| Crystal | Symmetry | System | Method | Remark | Result |
|---|---|---|---|---|---|
| Ba1 S3 | P-421m | Se substituting for S (Se_S), 2c site at fractional coordinates (0, 0.5, 0.21), growth optimized for forming this defect | r2SCAN+rVV10 with HSE06 band edges | further charges may be stable | defect formation energy ΔHD,q (q = +1, EF = EV) 0.00 eV; defect formation energy ΔHD,q (q = 0, EF = EV) 0.10 eV |
| C12H24Br2FeN24O6(1-10) surface | P-1 | terminated by O (out of NO2) over H (out of 3 H), H, H (out of 3 H), Br (out of BrO), O (out of BrO), 2 H (out of 3 H), 2 H (out of 3 H), H, NO (out of NO2) and C2N, from the bulk band edges | r2SCAN+rVV10 | - | ionization potential (IP) 5.08 eV |
| MgCdGe2As4 | I-4 | C on As's site, in the growth that favours it most | r2SCAN+rVV10 with HSE06 band edges | - | formation energy (EF = Eg/2) 2.48 eV |
| Hf1 Mg1 N2(100) surface | I41/amd | terminated by Hf1 Mg1 N2 over Hf1 Mg1 N2, from the bulk band edges | HSE06 | - | electron affinity 2.83 eV |